HSE gives an O-site vacancy (V_O) in beta-HfMo2O8 [C2/c] (site 8f at 0.13 0.46 0.66) (remark: further charges may be stable) a transition level above valence band (+2/+1) of 2.47 eV and a transition level below conduction band (+2/+1) of 1.90 eV.
r2SCAN+rVV10 with HSE06 band edges predicts that antisite Cd on the In sublattice (Cd_In) in CdIn4P4Se [R3m] (site 3a at 0 0 0.59) has a transition level above valence band (0/-1) of 0.06 eV and a transition level below conduction band (0/-1) of 1.19 eV.
DD-RSH-CAM gives a substitutional Li impurity at the Zn site (Li_Zn) in MgZnSe2 (magnesium zinc selenide) [I-42d] (remark: further charges may be stable) a transition level above valence band (+1/-1) of 0.64 eV and a transition level below conduction band (+1/-1) of 3.20 eV.
r2SCAN+rVV10 with HSE06 band edges gives a Ba-site vacancy (V_Ba) in BaTe (barium telluride) [P63/mmc] a transition level above valence band (+1/0) of 0.12 eV, a transition level below conduction band (+1/0) of 1.89 eV, a transition level above valence band (-1/-2) of 0.58 eV and a transition level below conduction band (-1/-2) of 1.43 eV.